{"formula": "Rb2Cd2F4BrCl", "sg": "I4mm", "xc": "WC", "V/N [Å³/atom]": 23.4}
{"formula": "IrSnTe", "sg": "P21/c", "case": "-4.5% biaxial strain in the (001) plane", "xc": "r2SCAN meta-GGA", "V/N [Å³/atom]": 21.3}
{"formula": "Ga2BaO4", "sg": "I41/a, tetragonal", "xc": "r2SCAN+D3(BJ)-ATM", "V/N [Å³/atom]": 13.9}
{"formula": "Ti4C2AsSe", "sg": "P-6m2, hexagonal", "xc": "r2SCAN meta-GGA", "V/N [Å³/atom]": 13.3}